Simulation summary

## SnGa3Ba2 (Pmm2)
DFT-PBEsol results
density of states within about 0.2 eV of the Fermi level: 0.527 states/eV per atom
shear modulus (Hill average): 31.79 GPa
Young's modulus (Hill average): 76.01 GPa
Drude plasma energy (mean over directions): 2.590 eV
resistivity times mean free path, ρλ (mean over directions): 28.24 10⁻¹⁶ Ω m²
Poisson's ratio (Hill average): 0.196

## Ni3S (Cmcm), +3% (001) biaxial strain
DFT (LDA) results
density of states within about 0.2 eV of the Fermi level: 1.075 states/eV per atom

## Pd2TaHf3 (P4mm)
DFT (LDA) results
remark: doubtful: the result may owe much to the strain of another method's geometry
density of states within about 0.2 eV of the Fermi level: 0.599 states/eV per atom

## LaRu2GeSi (I4mm), on the lattice of LaCo2GeSi
AM05 results
density of states within about 0.2 eV of the Fermi level: 0.572 states/eV per atom

## RhB2 (Pmmn)
TM results
density of states within about 0.2 eV of the Fermi level: 0.512 states/eV per atom

## Ti5Te (C2/m), at the lattice parameters of Zr5Te
DFT-r2SCAN results
density of states within about 0.2 eV of the Fermi level: 1.351 states/eV per atom

## AlB2-type CaSi2 (P6/mmm)
HISS results
density of states within about 0.2 eV of the Fermi level: 0.423 states/eV per atom
mean Fermi velocity: 7.892 10⁵ m/s

## Zr2Lu3N4 (P-3m1), at the lattice parameters of Y3Zr2N4
OFR2 results
density of states within about 0.2 eV of the Fermi level: 0.402 states/eV per atom

## TiIrPtAu (Pmmm)
optB88-vdW results
density of states within about 0.2 eV of the Fermi level: 0.474 states/eV per atom
mean Fermi velocity: 2.648 10⁵ m/s

## SnRh3 (P63/mmc), at the lattice parameters of Ni3Sn
DFT-r2SCAN results
remark: doubtful
density of states within about 0.2 eV of the Fermi level: 0.664 states/eV per atom

## Cu6NiRh (P4/mmm)
GAM results
density of states within about 0.2 eV of the Fermi level: 0.739 states/eV per atom

## Mo6GeSi2 (P-62m)
WC results
density of states within about 0.2 eV of the Fermi level: 0.586 states/eV per atom

## Si2Ge3C (Imm2), shear strain of +2.25% between the [010] and [100] directions
TPSS results
density of states within about 0.2 eV of the Fermi level: 0.039 states/eV per atom

## Pt4VMnHf2 (Cmmm), at the lattice parameters of Mo2MnVPt4
N12 results
density of states within about 0.2 eV of the Fermi level: 0.801 states/eV per atom
spin polarisation near the Fermi level: -11.21 %
largest spin moment on one atom: 2.495 μB

## InHgAt4 (I-4)
DFT-HSE06 results
density of states within about 0.2 eV of the Fermi level: 0.454 states/eV per atom

## TaMo3CN (Cm)
DFT-HSE06 results
density of states within about 0.2 eV of the Fermi level: 0.399 states/eV per atom

## SrRuO3 (Imma)
AM05 results
density of states within about 0.2 eV of the Fermi level: 0.533 states/eV per atom
spin polarisation near the Fermi level: -15.51 %
largest spin moment on one atom: 1.202 μB
experiment: SrRuO3 (perovskite, Pnma): ordered moment 1.4 μB (for Ru, neutron diffraction)

## Sr2Zn2In2Cd3Ga (C2)
DFT-r2SCAN results
density of states within about 0.2 eV of the Fermi level: 0.407 states/eV per atom

## Tl2HgTe2 (P21/m)
DFT (LDA) results
density of states within about 0.2 eV of the Fermi level: 0.448 states/eV per atom

## Bi4AlIn3 (R3m)
optB88-vdW results
density of states within about 0.2 eV of the Fermi level: 0.098 states/eV per atom

## Ta5Fe (P4/mmm), -1.2% biaxial strain in the (100) plane
mBEEF results
density of states within about 0.2 eV of the Fermi level: 0.907 states/eV per atom
spin polarisation near the Fermi level: 7.22 %
largest spin moment on one atom: 1.602 μB

## NiZr2Y (P4mm)
DFT-PBEsol results
density of states within about 0.2 eV of the Fermi level: 1.026 states/eV per atom
mean Fermi velocity: 2.906 10⁵ m/s
shear modulus (Hill average): 37.08 GPa
Young's modulus (Hill average): 97.30 GPa
elastic constant C11: 162.0 GPa
elastic constant C12: 43.81 GPa

## SnAgCa2 (Fm-3m)
DFT-PBEsol results
density of states within about 0.2 eV of the Fermi level: 0.428 states/eV per atom
mean Fermi velocity: 5.822 10⁵ m/s

## La2Mg3Ca (P4/mmm)
DFT-r2SCAN results
density of states within about 0.2 eV of the Fermi level: 0.844 states/eV per atom
Drude plasma energy (mean over directions): 2.683 eV
Drude plasma energy (in the basal plane): 2.648 eV
Drude plasma energy (along c): 2.749 eV
resistivity times mean free path, ρλ (mean over directions): 25.98 10⁻¹⁶ Ω m²
resistivity times mean free path, ρλ (in the basal plane): 25.92 10⁻¹⁶ Ω m²

## NiTaHfSi3 (Amm2)
vdW-DF3-opt2 results
density of states within about 0.2 eV of the Fermi level: 0.497 states/eV per atom

## CuPtLa2P2 (P-6m2)
DFT-PBEsol results
density of states within about 0.2 eV of the Fermi level: 0.828 states/eV per atom
shear modulus (Hill average): 49.87 GPa
Young's modulus (Hill average): 130.5 GPa
elastic constant C11: 199.1 GPa
elastic constant C12: 99.95 GPa
elastic constant C13: 74.77 GPa

## ZnNiAgSr (R3m), at the lattice parameters of SrIrNiZn
DFT (LDA) results
density of states within about 0.2 eV of the Fermi level: 0.467 states/eV per atom
mean Fermi velocity: 4.865 10⁵ m/s

## InTi2 (Cmcm)
DFT (LDA) results
density of states within about 0.2 eV of the Fermi level: 1.100 states/eV per atom

## CaZnSn (P63mc)
DFT (LDA) results
density of states within about 0.2 eV of the Fermi level: 0.114 states/eV per atom

## MoHfP (P-62m), at the lattice parameters of HfTiP
HSE12 results
density of states within about 0.2 eV of the Fermi level: 0.258 states/eV per atom

## InTi2C MAX phase, +3.6% biaxial (10-10) strain at constant perpendicular cell length
DFT (LDA) results
density of states within about 0.2 eV of the Fermi level: 0.343 states/eV per atom

## CsBC (P-6m2)
MN15-L results
density of states within about 0.2 eV of the Fermi level: 0.062 states/eV per atom